{"formula": "Ga4CaO7", "sg": "Pmn2_1", "xc": "r2SCAN", "spontaneous polarisation [μC/cm²]": 83.4, "switching barrier upper bound [meV/atom]": 64.5, "polar well depth upper bound [meV/atom]": -19.8, "ideal switching field upper bound [MV/cm]": 30.1, "non-polar reference's energy above the crystal [meV/atom]": -19.8}
{"formula": "ZnHg2S3", "sg": "Cmc2_1", "xc": "r2SCAN", "spontaneous polarisation [μC/cm²]": 55.3, "switching barrier upper bound [meV/atom]": 122, "polar well depth upper bound [meV/atom]": 122, "ideal switching field upper bound [MV/cm]": 23.2, "non-polar reference's energy above the crystal [meV/atom]": 122}
{"formula": "PZT 50/50 (Pb2ZrTiO6)", "sg": "P4mm", "xc": "r2SCAN", "spontaneous polarisation [μC/cm²]": 91.8, "switching barrier upper bound [meV/atom]": 49.5, "polar well depth upper bound [meV/atom]": 49.5, "ideal switching field upper bound [MV/cm]": 9.7, "non-polar reference's energy above the crystal [meV/atom]": 49.5, "lab value": "PbZr0.5Ti0.5O3 (alloy): spontaneous polarisation = 35.7 μC/cm² (film, on platinum, annealed at 700 C)"}